Computed values

- clean Cu(111), Ge atom (in GeH3; bonded to 3 H, and to 3 Cu of the surface) of reacted GeH4 (split into GeH3 (on Cu) and H (on Cu)), coverage 1.14 per nm²: RPBE ΔSCF on r2SCAN+rVV10 geometries (remark: not checked against measurements; a 3p hole stands in for the 3d one; other products may be lower) XPS chemical shift of Ge 3d5/2 vs. Ge bonded to 4 H in GeH4(g) (adsorbate-free surface work function added) -2.85 eV
- dimerized Si(100) (2×1) with a monolayer of H, one on each dimer atom, Ge atom (in Cl3Ge; bonded to 3 Cl, and to Si of the surface) of reacted GeCl4 (split into Cl3Ge (on Si) and Cl (on Si)), coverage 0.85 per nm²: PBEsol ΔSCF on r2SCAN+rVV10 geometries (remark: not checked against measurements; a 3p hole stands in for the 3d one; other products may be lower) XPS chemical shift of Ge 3d5/2 vs. Ge bonded to 4 Cl in GeCl4(g) -3.39 eV